Calculated properties

With LDA, we obtain for Ba-substituted polar orthorhombic HfO2 with Ba on 6.25% of cation sites and 3.12% of the O sites vacant to compensate it ((111) film, +2% biaxial strain, Hf30Ba2O62 SQS cell, single domain, axis 1 = long axis, axis 3 ∥ P (fluorite reference)) (remark: not checked against measurements; functionals disagree widely) a stress-form piezoelectric constant (e33) of -1.47 C/m2.

With LDA, we obtain for polar o-Hf0.5Zr0.5O2 co-doped with cation-site Al (6.25%) and anion-site H (3.12%) (mechanically free, single Hf15Zr15Al2O62H2 SQS, monodomain, long axis as 1, polarization as 3, sign of P taken from the fluorite reference) (remark: not checked against measurements) a stress-form piezoelectric constant (e33) of -1.66 C/m2, a stress-form piezoelectric constant (e31) of -1.19 C/m2, a stress-form piezoelectric constant (e32) of -1.51 C/m2, a stress-form piezoelectric constant (e15) of -0.19 C/m2 and a stress-form piezoelectric constant (e24) of 0.81 C/m2.

With LDA, we obtain for Nd-substituted polar orthorhombic HfO2 with Nd on 6.25% of cation sites and 1.56% of the O sites vacant to compensate it ((001) film, 0% biaxial strain, Hf30Nd2O63 SQS cell, single domain, axis 1 = long axis, axis 3 ∥ P (fluorite reference)) (remark: not checked against measurements) a stress-form piezoelectric constant (e33) of -1.56 C/m2, a stress-form piezoelectric constant (e31) of -1.18 C/m2, a stress-form piezoelectric constant (e32) of -1.40 C/m2, a stress-form piezoelectric constant (e15) of -0.15 C/m2 and a stress-form piezoelectric constant (e24) of 0.67 C/m2.

With LDA, we obtain for Gd-substituted polar orthorhombic Hf0.75Zr0.25O2 with Gd on 6.25% of cation sites and 1.56% of the O sites vacant to compensate it (mechanically free, single Hf23Zr7Gd2O63 SQS, monodomain, long axis as 1, polarization as 3, sign of P taken from the fluorite reference) (remark: not checked against measurements) a stress-form piezoelectric constant (e33) of -1.52 C/m2, a stress-form piezoelectric constant (e31) of -1.01 C/m2, a stress-form piezoelectric constant (e32) of -1.42 C/m2, a stress-form piezoelectric constant (e15) of -0.11 C/m2 and a stress-form piezoelectric constant (e24) of 0.71 C/m2.

Calculations on polar orthorhombic (Pca21) Hf0.5Zr0.5O2 with Mg on 3.12% of the cation sites and Ta on 6.25% of the cation sites (mechanically free, single Zr15Hf14Ta2MgO64 SQS, monodomain, long axis as 1, polarization as 3, sign of P taken from the fluorite reference) with GGA-PBEsol (remark: not checked against measurements) yield a stress-form piezoelectric constant (e33) of -1.44 C/m2, a stress-form piezoelectric constant (e31) of -1.68 C/m2, a stress-form piezoelectric constant (e32) of -1.59 C/m2, a stress-form piezoelectric constant (e15) of -0.25 C/m2 and a stress-form piezoelectric constant (e24) of 0.74 C/m2.

Calculations on polar orthorhombic (space group No. 29) Hf0.5Zr0.5O2 co-substituted with La (12.5% of cation sites) and Ti (6.25% of cation sites) plus compensating O-site vacancies (3.12% of O sites) (mechanically free, single Hf13Zr13La4Ti2O62 SQS, monodomain, long axis as 1, polarization as 3, sign of P taken from the fluorite reference) with r2SCAN+rVV10 (remark: not checked against measurements; functionals disagree widely) yield a stress-form piezoelectric constant (e33) of -0.05 C/m2.

Calculations on wurtzite-structure GaN containing 8.33 at.% lithium and 16.7 at.% zirconium relative to total cations (σ = 0, monodomain, single SQS configuration, Ga36Zr8Li4N48) with r2SCAN+rVV10 (remark: not checked against measurements) yield a stress-form piezoelectric constant (e33) of 1.77 C/m2, a stress-form piezoelectric constant (e31) of -0.43 C/m2, a stress-form piezoelectric constant (e15) of -0.31 C/m2 and an effective piezoelectric stress coefficient e31,f of a clamped film of -1.18 C/m2.

Calculations on Sc-substituted polar orthorhombic ZrO2 with Sc on 12.5% of cation sites and 3.12% of the O sites vacant to compensate it ((111) film, 0% biaxial strain, Zr28Sc4O62 SQS cell, single domain, axis 1 = long axis, axis 3 ∥ P (fluorite reference)) with r²SCAN (remark: not checked against measurements; the polar phase is strongly distorted; functionals disagree widely) yield a stress-form piezoelectric constant (e33) of -0.38 C/m2.

With GGA-PBEsol, we obtain for wurtzite Zn0.67Mg0.33O doped with Sc (12.5% of cation sites), charge-compensated by cation vacancies (6.25% of cation sites) (σ = 0, monodomain, single SQS configuration, Zn23Mg16Sc6O48) (remark: not checked against measurements; functionals disagree widely) a stress-form piezoelectric constant (e33) of 2.18 C/m2.

With r2SCAN+rVV10, we obtain for Ca-substituted polar orthorhombic Hf0.25Zr0.75O2 with Ca on 6.25% of cation sites and 3.12% of the O sites vacant to compensate it (mechanically free, single Zr23Hf7Ca2O62 SQS, monodomain, long axis as 1, polarization as 3, sign of P taken from the fluorite reference) (remark: not checked against measurements) a stress-form piezoelectric constant (e33) of -1.26 C/m2, a stress-form piezoelectric constant (e31) of -0.93 C/m2, a stress-form piezoelectric constant (e32) of -1.69 C/m2, a stress-form piezoelectric constant (e15) of -0.15 C/m2 and a stress-form piezoelectric constant (e24) of 0.61 C/m2.

Calculations on polar o-HfO2 co-doped with cation-site La (6.25%) and anion-site H (3.12%) (mechanically free, single Hf30La2O62H2 SQS, monodomain, long axis as 1, polarization as 3, sign of P taken from the fluorite reference) with LDA (remark: not checked against measurements) yield a stress-form piezoelectric constant (e33) of -1.52 C/m2, a stress-form piezoelectric constant (e31) of -1.30 C/m2, a stress-form piezoelectric constant (e32) of -1.34 C/m2, a stress-form piezoelectric constant (e15) of -0.17 C/m2 and a stress-form piezoelectric constant (e24) of 0.62 C/m2.

With LDA, we obtain for polar orthorhombic (space group No. 29) Hf0.5Zr0.5O2 co-substituted with Gd (12.5% of cation sites) and Si (6.25% of cation sites) plus compensating O-site vacancies (3.12% of O sites) (mechanically free, single Hf13Zr13Gd4Si2O62 SQS, monodomain, long axis as 1, polarization as 3, sign of P taken from the fluorite reference) (remark: not checked against measurements; a more distorted form of the stress-free polar phase is lower) a stress-form piezoelectric constant (e33) of -1.00 C/m2, a stress-form piezoelectric constant (e31) of 0.40 C/m2, a stress-form piezoelectric constant (e32) of -0.76 C/m2, a stress-form piezoelectric constant (e15) of 0.11 C/m2 and a stress-form piezoelectric constant (e24) of 0.82 C/m2.

With r²SCAN, we obtain for wurtzite-structure ZnO containing 8.33 at.% sodium and 8.33 at.% scandium relative to total cations (σ = 0, monodomain, single SQS configuration, Zn40Na4Sc4O48) (remark: not checked against measurements) a stress-form piezoelectric constant (e33) of 1.39 C/m2, a stress-form piezoelectric constant (e31) of -0.59 C/m2, a stress-form piezoelectric constant (e15) of -0.43 C/m2 and an effective piezoelectric stress coefficient e31,f of a clamped film of -1.45 C/m2.

With LDA, we obtain for polar orthorhombic (Pca21) ZrO2 with Sr on 6.25% of the cation sites and W on 6.25% of the cation sites (mechanically free, single Zr28Sr2W2O64 SQS, monodomain, long axis as 1, polarization as 3, sign of P taken from the fluorite reference) (remark: not checked against measurements) a stress-form piezoelectric constant (e33) of -2.02 C/m2, a stress-form piezoelectric constant (e31) of -1.48 C/m2, a stress-form piezoelectric constant (e32) of -1.66 C/m2, a stress-form piezoelectric constant (e15) of -0.15 C/m2 and a stress-form piezoelectric constant (e24) of 0.86 C/m2.

With r²SCAN, we obtain for wurtzite ZnS with 50% Mg on the cation sublattice (σ = 0, monodomain, single SQS configuration, Zn24Mg24S48) (remark: not checked against measurements) a stress-form piezoelectric constant (e33) of 0.41 C/m2, a stress-form piezoelectric constant (e31) of -0.21 C/m2, a stress-form piezoelectric constant (e15) of -0.16 C/m2 and an effective piezoelectric stress coefficient e31,f of a clamped film of -0.37 C/m2.